Relaxed structures from a DFT study of the reaction CBr4(g) → CBr3* + Br* (dissociative adsorption; CBr3 goes to the P atom and Br to the In atom) at two bonded surface atoms (bare In and bare P) on clean InP(110)

They can include metastable forms and reference structures, such as a clean host or a free molecule. Learned potentials proposed many of the starting structures, and made any amorphous part.

A slab (Br4CH12In30P30), relaxed in r2SCAN+rVV10 with the first 24 atoms held:
77
Lattice="12.4857 0 0 0 11.7716 0 0 0 27.5" pbc="T T F"
H 0 1.01 6
H 4.162 1.01 6
H 8.324 1.01 6
H 0 6.896 6
H 4.162 6.896 6
H 8.324 6.896 6
H 2.081 3.589 6.261
H 6.243 3.589 6.261
H 10.405 3.589 6.261
H 2.081 9.475 6.261
H 6.243 9.475 6.261
H 10.405 9.475 6.261
In 0 0 7.429
In 4.162 0 7.429
In 8.324 0 7.429
P 2.081 4.414 7.429
P 6.243 4.414 7.429
P 10.405 4.414 7.429
In 0 5.886 7.429
In 4.162 5.886 7.429
In 8.324 5.886 7.429
P 2.081 10.3 7.429
P 6.243 10.3 7.429
P 10.405 10.3 7.429
P -0.001 1.395 9.528
P 4.164 1.393 9.529
P 8.322 1.387 9.536
In 2.082 2.869 9.478
In 6.244 2.869 9.48
In 10.401 2.868 9.483
P 0.001 7.273 9.536
P 4.163 7.266 9.546
P 8.322 7.282 9.528
In 2.085 8.742 9.468
In 6.237 8.749 9.48
In 10.407 8.747 9.475
P 2.081 4.315 11.584
P 6.245 4.321 11.584
P 10.397 4.32 11.589
In 4.161 5.8 11.621
In 8.321 5.807 11.582
In 12.483 5.795 11.593
P 2.083 10.186 11.574
P 6.243 10.174 11.606
P 10.406 10.173 11.596
In 4.168 11.663 11.563
In 8.327 11.659 11.577
In 12.481 11.661 11.558
P 4.172 1.414 13.618
P 8.333 1.387 13.65
P 12.475 1.417 13.609
In 2.083 2.878 13.724
In 6.261 2.874 13.717
In 10.398 2.888 13.739
P 4.156 7.248 13.739
P 0.004 7.267 13.695
P 8.318 7.277 13.683
In 2.087 8.738 13.708
In 6.225 8.74 13.769
In 10.406 8.742 13.756
In 8.332 5.376 15.338
In 4.224 11.334 15.298
In 8.307 11.284 15.323
In 12.381 11.341 15.286
In 0.028 5.38 15.375
In 4.152 5.393 15.486
P 2.056 10.185 15.821
P 6.274 4.096 15.95
P 2.07 4.067 15.966
P 10.414 4.138 15.98
P 6.237 10.035 15.996
P 10.381 10.031 15.985
Br 2.462 8.214 17.724
Br 4.534 5.841 18.458
C 2.948 6.83 19.139
Br 1.486 5.594 19.431
Br 3.438 7.705 20.79

A slab (Br4CH12In30P30), relaxed in r2SCAN+rVV10 with the first 24 atoms held:
77
Lattice="12.4857 0 0 0 11.7716 0 0 0 27.5" pbc="T T F"
H 0 1.01 6
H 4.162 1.01 6
H 8.324 1.01 6
H 0 6.896 6
H 4.162 6.896 6
H 8.324 6.896 6
H 2.081 3.589 6.261
H 6.243 3.589 6.261
H 10.405 3.589 6.261
H 2.081 9.475 6.261
H 6.243 9.475 6.261
H 10.405 9.475 6.261
In 0 0 7.429
In 4.162 0 7.429
In 8.324 0 7.429
P 2.081 4.414 7.429
P 6.243 4.414 7.429
P 10.405 4.414 7.429
In 0 5.886 7.429
In 4.162 5.886 7.429
In 8.324 5.886 7.429
P 2.081 10.3 7.429
P 6.243 10.3 7.429
P 10.405 10.3 7.429
P 0.001 1.392 9.532
P 4.162 1.389 9.535
P 8.323 1.393 9.531
In 2.083 2.864 9.478
In 6.241 2.865 9.48
In 10.405 2.865 9.479
P 0 7.278 9.531
P 4.162 7.277 9.532
P 8.324 7.276 9.533
In 2.082 8.753 9.479
In 6.243 8.752 9.48
In 10.405 8.753 9.481
P 2.081 4.301 11.593
P 6.242 4.298 11.599
P 10.404 4.297 11.595
In 4.163 5.784 11.575
In 8.324 5.783 11.576
In 12.484 5.782 11.571
P 2.082 10.192 11.592
P 6.244 10.199 11.589
P 10.405 10.195 11.594
In 0.003 11.677 11.58
In 4.16 11.68 11.589
In 8.326 11.68 11.579
P 12.482 7.279 13.646
P 0.006 1.39 13.67
P 4.161 1.386 13.677
P 8.324 1.393 13.668
In 2.086 2.869 13.749
P 4.163 7.282 13.652
P 8.325 7.281 13.655
In 2.077 8.75 13.738
In 6.242 8.755 13.73
In 10.405 8.754 13.742
In 6.24 2.864 13.756
In 10.408 2.863 13.751
In 0.001 5.396 15.309
In 4.17 5.397 15.315
In 8.332 5.393 15.317
In 0.006 11.263 15.323
In 8.325 11.27 15.325
In 4.133 11.3 15.384
P 2.084 4.164 15.963
P 6.251 4.156 15.975
P 10.412 4.15 15.972
P 2.068 9.997 15.967
P 6.246 10.02 15.96
P 10.406 10.028 15.973
Br 4.871 0.537 18.097
Br 1.832 1.294 18.752
C 3.661 1.551 19.326
Br 4.139 3.417 19.292
Br 3.906 0.83 21.105

A slab (Br4CH12In30P30), relaxed in r2SCAN+rVV10 with the first 24 atoms held:
77
Lattice="12.4857 0 0 0 11.7716 0 0 0 27.5" pbc="T T F"
H 0 1.01 6
H 4.162 1.01 6
H 8.324 1.01 6
H 0 6.896 6
H 4.162 6.896 6
H 8.324 6.896 6
H 2.081 3.589 6.261
H 6.243 3.589 6.261
H 10.405 3.589 6.261
H 2.081 9.475 6.261
H 6.243 9.475 6.261
H 10.405 9.475 6.261
In 0 0 7.429
In 4.162 0 7.429
In 8.324 0 7.429
P 2.081 4.414 7.429
P 6.243 4.414 7.429
P 10.405 4.414 7.429
In 0 5.886 7.429
In 4.162 5.886 7.429
In 8.324 5.886 7.429
P 2.081 10.3 7.429
P 6.243 10.3 7.429
P 10.405 10.3 7.429
P -0.001 1.394 9.523
P 4.162 1.388 9.535
P 8.323 1.388 9.534
In 2.083 2.863 9.473
In 6.244 2.866 9.48
In 10.4 2.867 9.482
P 0.002 7.282 9.532
P 4.162 7.269 9.538
P 8.32 7.279 9.529
In 10.399 8.748 9.476
In 2.09 8.751 9.484
In 6.238 8.75 9.48
In 12.482 11.645 11.542
P 2.086 4.331 11.579
P 6.251 4.315 11.588
P 10.394 4.327 11.591
In 4.184 5.8 11.606
In 8.317 5.821 11.595
In 12.475 5.798 11.579
P 2.081 10.165 11.614
P 6.245 10.174 11.603
P 10.396 10.181 11.59
In 4.166 11.647 11.567
In 8.318 11.674 11.584
P 4.196 1.36 13.643
P 8.307 1.417 13.646
P 12.457 1.387 13.586
In 2.097 2.75 13.59
In 6.225 2.911 13.749
In 10.389 2.874 13.723
P 4.163 7.223 13.703
P 0.008 7.295 13.671
P 8.317 7.325 13.677
In 2.129 8.754 13.805
In 6.201 8.774 13.789
In 10.411 8.799 13.778
In 8.274 5.43 15.317
In 12.279 5.458 15.345
In 8.326 11.313 15.323
In 0.048 11.359 15.346
In 4.15 11.309 15.397
P 2.078 4.31 15.678
In 4.374 5.717 15.755
P 6.285 4.099 15.994
P 10.312 4.124 15.992
P 2.073 10.045 15.998
P 6.257 10.076 16.003
P 10.432 10.109 15.98
C 1.958 3.284 17.233
Br 0.396 2.02 17.324
Br 3.596 2.207 17.496
Br 4.191 7.243 17.751
Br 1.759 4.46 18.765

A slab (Br4CH12In30P30), relaxed in r2SCAN+rVV10 with the first 24 atoms held:
77
Lattice="12.4857 0 0 0 11.7716 0 0 0 27.5" pbc="T T F"
H 0 1.01 6
H 4.162 1.01 6
H 8.324 1.01 6
H 0 6.896 6
H 4.162 6.896 6
H 8.324 6.896 6
H 2.081 3.589 6.261
H 6.243 3.589 6.261
H 10.405 3.589 6.261
H 2.081 9.475 6.261
H 6.243 9.475 6.261
H 10.405 9.475 6.261
In 0 0 7.429
In 4.162 0 7.429
In 8.324 0 7.429
P 2.081 4.414 7.429
P 6.243 4.414 7.429
P 10.405 4.414 7.429
In 0 5.886 7.429
In 4.162 5.886 7.429
In 8.324 5.886 7.429
P 2.081 10.3 7.429
P 6.243 10.3 7.429
P 10.405 10.3 7.429
P -0.001 1.391 9.534
P 4.163 1.39 9.534
P 8.324 1.393 9.53
In 2.081 2.864 9.48
In 6.243 2.864 9.477
In 10.404 2.864 9.478
P 4.164 7.279 9.528
P 8.324 7.274 9.538
P 12.484 7.279 9.528
In 2.081 8.75 9.473
In 6.245 8.755 9.485
In 10.403 8.755 9.485
P 2.081 4.301 11.598
P 6.245 4.295 11.597
P 10.403 4.295 11.597
In 4.167 5.78 11.564
In 8.324 5.787 11.589
In 12.481 5.779 11.563
P 2.081 10.198 11.574
P 6.248 10.2 11.598
P 10.4 10.2 11.597
In 0.001 11.68 11.587
In 4.162 11.68 11.587
In 8.324 11.685 11.581
P 4.181 7.302 13.619
P 12.468 7.302 13.618
P 0.015 1.375 13.683
P 4.148 1.375 13.683
P 8.324 1.393 13.675
In 6.229 2.849 13.744
In 10.421 2.85 13.745
P 8.324 7.271 13.681
In 2.082 8.748 13.704
In 2.082 2.875 13.762
In 6.255 8.774 13.756
In 10.393 8.774 13.756
In 4.179 5.437 15.287
In 8.324 5.365 15.333
In 12.469 5.438 15.286
In 8.324 11.279 15.346
In 0.03 11.283 15.398
In 4.132 11.282 15.398
P 2.081 4.247 15.938
P 2.081 9.945 15.941
P 6.222 4.143 15.969
P 10.428 4.143 15.969
P 6.242 10.037 15.99
P 10.406 10.037 15.99
Br 0.442 1.575 17.713
Br 3.713 1.573 17.716
C 2.076 1.27 18.783
Br 2.075 11.252 19.483
Br 2.076 2.577 20.207

A slab (Br4CH12In30P30), relaxed in r2SCAN+rVV10 with the first 24 atoms held:
77
Lattice="12.4857 0 0 0 11.7716 0 0 0 27.5" pbc="T T F"
H 0 1.01 6
H 4.162 1.01 6
H 8.324 1.01 6
H 0 6.896 6
H 4.162 6.896 6
H 8.324 6.896 6
H 2.081 3.589 6.261
H 6.243 3.589 6.261
H 10.405 3.589 6.261
H 2.081 9.475 6.261
H 6.243 9.475 6.261
H 10.405 9.475 6.261
In 0 0 7.429
In 4.162 0 7.429
In 8.324 0 7.429
P 2.081 4.414 7.429
P 6.243 4.414 7.429
P 10.405 4.414 7.429
In 0 5.886 7.429
In 4.162 5.886 7.429
In 8.324 5.886 7.429
P 2.081 10.3 7.429
P 6.243 10.3 7.429
P 10.405 10.3 7.429
P 4.163 1.393 9.528
P 8.322 1.387 9.536
P 12.484 1.395 9.527
In 2.082 2.869 9.478
In 6.244 2.869 9.48
In 10.401 2.868 9.482
P 0 7.273 9.535
P 4.163 7.267 9.546
P 8.322 7.282 9.528
In 2.085 8.742 9.468
In 6.237 8.749 9.48
In 10.406 8.747 9.475
P 2.08 4.316 11.583
P 6.244 4.321 11.584
P 10.396 4.32 11.59
In 4.16 5.8 11.621
In 8.32 5.807 11.582
In 12.483 5.795 11.593
P 2.082 10.186 11.574
P 6.242 10.173 11.606
P 10.406 10.172 11.596
In 4.168 11.663 11.562
In 8.326 11.659 11.577
In 12.48 11.661 11.558
P 4.171 1.414 13.617
P 8.331 1.387 13.649
P 12.474 1.417 13.609
In 2.082 2.878 13.723
In 6.259 2.874 13.716
In 10.397 2.888 13.739
P 4.155 7.248 13.739
P 0.004 7.267 13.695
P 8.317 7.278 13.682
In 2.086 8.739 13.708
In 6.224 8.74 13.769
In 10.405 8.742 13.755
In 8.331 5.376 15.337
In 4.223 11.335 15.298
In 8.306 11.283 15.322
In 12.381 11.341 15.286
In 0.026 5.38 15.373
In 4.151 5.393 15.486
P 2.056 10.185 15.823
P 6.272 4.097 15.949
P 2.069 4.067 15.964
P 10.413 4.138 15.979
P 6.235 10.036 15.996
P 10.38 10.031 15.984
Br 2.46 8.209 17.729
Br 4.53 5.834 18.461
C 2.944 6.824 19.14
Br 1.481 5.589 19.43
Br 3.434 7.697 20.791

A slab (Br4CH12In30P30), relaxed in r2SCAN+rVV10 with the first 24 atoms held:
77
Lattice="12.4857 0 0 0 11.7716 0 0 0 27.5" pbc="T T F"
H 0 1.01 6
H 4.162 1.01 6
H 8.324 1.01 6
H 0 6.896 6
H 4.162 6.896 6
H 8.324 6.896 6
H 2.081 3.589 6.261
H 6.243 3.589 6.261
H 10.405 3.589 6.261
H 2.081 9.475 6.261
H 6.243 9.475 6.261
H 10.405 9.475 6.261
In 0 0 7.429
In 4.162 0 7.429
In 8.324 0 7.429
P 2.081 4.414 7.429
P 6.243 4.414 7.429
P 10.405 4.414 7.429
In 0 5.886 7.429
In 4.162 5.886 7.429
In 8.324 5.886 7.429
P 2.081 10.3 7.429
P 6.243 10.3 7.429
P 10.405 10.3 7.429
P 0.001 1.392 9.532
P 4.162 1.389 9.535
P 8.323 1.393 9.531
In 2.083 2.865 9.478
In 6.24 2.866 9.48
In 10.405 2.864 9.478
P 0 7.278 9.531
P 4.162 7.277 9.532
P 8.324 7.276 9.533
In 2.082 8.753 9.48
In 6.242 8.752 9.48
In 10.404 8.753 9.481
P 2.081 4.301 11.592
P 6.242 4.298 11.599
P 10.404 4.297 11.595
In 4.163 5.784 11.575
In 8.324 5.783 11.576
In 12.483 5.782 11.57
P 2.082 10.192 11.592
P 6.243 10.199 11.589
P 10.405 10.195 11.594
In 0.002 11.676 11.58
In 4.16 11.68 11.589
In 8.326 11.68 11.578
P 12.481 7.279 13.645
P 0.005 1.389 13.67
P 4.16 1.386 13.677
P 8.323 1.393 13.668
In 2.086 2.869 13.749
P 4.163 7.282 13.652
P 8.325 7.281 13.655
In 2.077 8.75 13.738
In 6.242 8.755 13.729
In 10.404 8.754 13.742
In 6.239 2.864 13.756
In 10.408 2.862 13.751
In 0.001 5.396 15.308
In 4.171 5.397 15.314
In 8.331 5.393 15.316
In 0.006 11.262 15.323
In 8.325 11.27 15.324
In 4.134 11.3 15.384
P 2.084 4.164 15.962
P 6.25 4.156 15.975
P 10.411 4.15 15.971
P 2.068 9.996 15.967
P 6.246 10.02 15.96
P 10.405 10.028 15.973
Br 4.862 0.535 18.098
Br 1.82 1.299 18.74
C 3.646 1.551 19.321
Br 4.128 3.415 19.292
Br 3.88 0.825 21.1
